Computed values

Q: What does DFT-r2SCAN give for an In atom (bonded to 5 O at 2.07 to 2.17 Å) in underdense amorphous InGaZnO4 of density 4.75 g/cm³ (defect-free, quenched sample 8) (remark: such values missed their lab check, which had only other elements; a learned potential made the glass)?
A: The quadrupole coupling C_Q of ¹¹⁵In is -110 MHz and the field-gradient asymmetry η is 0.74.